Calculated properties

KScSn2O6 (Amm2, No. 38), at p = 16 GPa by DFT (LDA) => volume per atom 11.8 Å³ per atom
Zr2TiPdSi4 (Pm), -2.4% biaxial strain in the (010) plane by DFT-PBEsol => volume per atom 15.7 Å³ per atom